Simulation summary

formula; theory; remark; carbon–carbon distance in the transition structure (bond being broken) [angstrom]; TS imaginary mode frequency with a frozen slab (absolute value) [cm^-1]; net Bader charge of the adsorbate at the transition state [e]; ZPE(TS) − ZPE(reactant state) [eV]
CHCHCH* → C2H2* + CH* on Co/Si-terminated CoSi2(110); rev-vdW-DF2; "the barrier may be too low, as DFT didn't follow the whole path; a much lower path may exist"; 2.43; 258; -2.84; -0.15